Simulation summary

Compound & Space group & System & Method & Result & experiment \\
\hline
layered perovskite Sr$_{2}$MoO$_{4}$ & I4/mmm & +2.4% uniaxial strain along [110] & PBEsol & lattice parameter along the a axis 3.900 Å; c lattice constant 12.75 Å; mass density 5.743 g/cm³; mean nearest-neighbour (NN) spacing 2.117 Å; shortest Mo–neighbor distance in the first coordination shell 1.950 Å; maximum distance from Mo to its first-shell neighbors 2.088 Å & unstrained Sr2MoO4 (K2MgF4 type, I4/mmm): a = 3.92, c = 12.84 Å \\
KLaHf$_{2}$O$_{6}$ (potassium lanthanum hafnium oxide) & P4/mmm & at 3 GPa & PBEsol & lattice parameter along the a axis 4.040 Å; c lattice constant 8.184 Å; mass density 7.843 g/cm³; mean nearest-neighbour (NN) spacing 2.185 Å; shortest Hf–neighbor distance in the first coordination shell 2.024 Å; maximum distance from Hf to its first-shell neighbors 2.068 Å & - \\
GaN (gallium nitride) & - & +2% biaxial strain in the (0001) plane & PBEsol & lattice parameter along the a axis 3.246 Å; c lattice constant 5.134 Å; mass density 5.937 g/cm³; mean nearest-neighbour (NN) spacing 1.958 Å; shortest Ga–neighbor distance in the first coordination shell 1.958 Å; maximum distance from Ga to its first-shell neighbors 1.970 Å & unstrained GaN (hexagonal, P63mc): a = 3.189, c = 5.185 Å; unstrained GaN (wurtzite, P63mc): density = 6.15 g/cm³ \\
τ-Nb$_{2}$Co$_{21}$B$_{6}$ & - & - & PBE & lattice parameter along the a axis 10.49 Å & a = 10.52 Å (Cr23C6 type (tau)) \\